crystal & symmetry & case & functional & remark & result \\
\hline
monoclinic HfO₂ & P2₁/c, #14 & Hᵢ–Nᵢ complex, charge 0, C1 symmetry, atom: the defect's N, with 1 H, 1 O and 3 Hf as neighbours & DFT (r2SCAN) & - & highest local vibrational mode (LVM) frequency with only this atom allowed to move 996 cm⁻¹; Einstein-oscillator wavenumber ν̃_E for one atom vibrating along its second-stiffest axis in an otherwise rigid lattice 688 cm⁻¹; Einstein wavenumber along the softest principal axis (all other atoms fixed) 538 cm⁻¹ \\
quartz (SiO₂) & P3₂21, #154 & P_Si–Sn_Si complex, charge +1, C1 symmetry, atom: the defect's P, with 4 O as neighbours & HSE06 at r2SCAN's lattice & - & highest local vibrational mode (LVM) frequency with only this atom allowed to move 787 cm⁻¹ \\
4H-SiC & - & Oᵢ defect, 4H polytype, charge 0, Cs symmetry, atom: the defect's O, with 1 C and 2 Si as neighbours & DFT (r2SCAN) & - & highest local vibrational mode (LVM) frequency with only this atom allowed to move 1050 cm⁻¹; Einstein-oscillator wavenumber ν̃_E for one atom vibrating along its second-stiffest axis in an otherwise rigid lattice 498 cm⁻¹; Einstein wavenumber along the softest principal axis (all other atoms fixed) 238 cm⁻¹ \\
β-Si₃N₄ & - & C_N–P_Si complex, charge +1, Cs symmetry, atom: the defect's C, with 1 P and 2 Si as neighbours & DFT (r2SCAN) & - & highest local vibrational mode (LVM) frequency with only this atom allowed to move 910 cm⁻¹; Einstein-oscillator wavenumber ν̃_E for one atom vibrating along its second-stiffest axis in an otherwise rigid lattice 866 cm⁻¹; Einstein wavenumber along the softest principal axis (all other atoms fixed) 445 cm⁻¹ \\
diamond cubic Si & Fd-3m & interstitial F next to interstitial O, charge -1, Cs symmetry, atom: the defect's O, with 2 Si as neighbours & DFT (r2SCAN) & - & highest local vibrational mode (LVM) frequency with only this atom allowed to move 877 cm⁻¹; Einstein-oscillator wavenumber ν̃_E for one atom vibrating along its second-stiffest axis in an otherwise rigid lattice 480 cm⁻¹; Einstein wavenumber along the softest principal axis (all other atoms fixed) 177 cm⁻¹ \\
InGaZnO4 & P2/m & P on O's site, Ga and Zn ordered in rows, charge -1, Cs symmetry, atom: the defect's P, with 1 Zn and 3 In as neighbours & PBEsol at r2SCAN's lattice & the structure may be metastable in r2SCAN & highest local vibrational mode (LVM) frequency with only this atom allowed to move 477 cm⁻¹ \\